Calculated properties

With r²SCAN+U, we obtain for perovskite YMnO3 a bulk modulus of 172 GPa.
With r²SCAN+U, scaled to measurement, we obtain for MgAl2O4 in I41/amd a Mn²⁺ luminescence energy from r2SCAN+U of 2.22 eV.
With DFT-r2SCAN, we obtain for LaPt3 in Pm-3m a magnetic moment of 0.00 μB per atom.
Calculations on NaMg11Hf11TiB48 in P6/mmm with DFT-PBEsol yield a bulk modulus of 185 GPa.
With DFT-r2SCAN, we obtain for Zr3Ni5Pd4 in Amm2 a heat of formation of -0.57 eV atom⁻¹.
With DFT-r2SCAN, we obtain for a Zr4Hg4C3(0001) slab in P-3m1 an electron work function of 4.27 eV.
Calculations on SrPd3Be2 in P6/mmm with DFT-r2SCAN yield a heat of formation of -0.60 eV atom⁻¹.
Calculations on a Ti6TaRu7(10-11) slab in R-3 with DFT-r2SCAN yield an electron work function of 3.76 eV.
With r²SCAN+rVV10, we obtain for CsTeO3F in P2_1/c a magnetic moment of 0.00 μB per atom.
Calculations on PbZn8Be8Ge15N32 in P-4 with B3LYP yield a magnetic moment of 0.00 μB per atom.
Calculations on a Mg3Pt3Au2B(11-20) slab in P-62m with DFT-r2SCAN yield a surface energy of 1.32 J/m2.
Calculations on MgBe4Te5 in Cmc2_1 with r²SCAN+rVV10 yield a magnetic moment of 0.00 μB per atom.
Calculations on a MgMn2O3(01-12) slab in P-3m1 with r²SCAN+U yield an ionisation energy of 4.18 eV.
Calculations on AcCoSi3 in I4mm with DFT-r2SCAN yield a shear modulus of 69 GPa and a Young's modulus of elasticity of 172 GPa.
Calculations on Sr2MgO2Te in P4/mmm with r²SCAN+rVV10 yield a mean atomic volume of 19.4 Å³ per atom.
Calculations on the Cu(Zn) defect in NaLiZnTe2 in P3m1 with r²SCAN, against HSE06's band edges yield a dopant acceptor ionisation energy from the valence-band edge of 0.60 eV and an energy separation between the deepest defect level and the nearest band edge of 0.60 eV.